First-principles data

When LiYS2 in I-42d is calculated with EV93 (remark: doubtful), the hole mass (harmonic mean over directions) is 2.597 m_e.
When Al4CO4 in Cmc21 (+2% uniaxial strain along [010], other dimensions held) is calculated with r²SCAN, the computed smallest direct gap is 4.386 eV.
We ran LDA on CuSCO3F3 in R-3 and found that its formation energy is -1.38 eV per atom.
When Mg3Ag2In in P4/mmm is calculated with MACE-MPA-0 (machine-learned potential), the bulk modulus is 48 GPa.
We ran GGA-PBEsol on In2S2Se in I41md and found that its mean electronic relative permittivity is 5.213, its long-wavelength refractive index (mean over directions) is 2.283 and its birefringence (extraordinary less ordinary index) is -0.074.
We ran GGA-PBEsol on RuPtO4 in Cmmm (remark: without LO-TO splitting) and found that its highest zone-center phonon frequency is 724 cm⁻¹.
We ran PET-OMAD-S (machine-learned potential) on barium hydride in Pnma and found that its shear modulus (Hill average) is 15.04 GPa, its Young's modulus (Hill average) is 38.50 GPa, its Poisson's ratio (Hill average) is 0.280, its longitudinal speed of sound in a polycrystal is 3.356 km/s, its transverse speed of sound in a polycrystal is 1.856 km/s and its elastic Debye temperature is 236.4 K.
When Nb3Ru4Cu in I4/mmm is calculated with GGA-PBEsol (remark: without LO-TO splitting), the highest zone-center phonon frequency is 267 cm⁻¹.